First-principles data

Calculations on thermal ALD of RuAl on Al-terminated RuAl(100) from RuCp2, then Al(CH3)3 (doses: 10 Pa for 2 s then 100 Pa for 10 s, with 5 s purges) with a mean-field microkinetic model on rev-vdW-DF2 (worse than guessing on published processes) (remark: this model missed its lab check; the model has no sink for the precursor's carbon, so any that stays limits growth; the cycles deposit an excess of the co-reactant's metal, with solid C favoured; the co-reactant alone keeps depositing its own metal) yield a net Al growth per cycle at 400 °C of 3.7 atoms/nm² and a net Ru growth per cycle at 400 °C of 0.022 atoms/nm².
Calculations on TiAl growth by thermal ALD from Ti(CH3)Cl3 followed by Al(CH3)2Cl and finally H2 on a γ-TiAl(110) substrate with Al termination (doses: 10 Pa for 2 s then 100 Pa for 10 s then 100 Pa for 10 s, with 5 s purges) with a mean-field microkinetic model on r²SCAN+rVV10//rev-vdW-DF2 (worse than guessing on published processes) (remark: this model missed its lab check; growth from the precursor alone may be false; the model has no sink for the precursor's carbon, so any that stays limits growth; saturation is unsure, as dense layers rebuild the surface; the slab's lower magnetic state isn't used; the cycles deposit an excess of the co-reactant's metal, with solid C favoured; the co-reactant alone keeps depositing its own metal; the precursor alone deposits more if its residues can form a compound) yield a net Al growth per cycle at 400 °C of 17 atoms/nm² and a net Ti growth per cycle at 400 °C of 0.00 atoms/nm².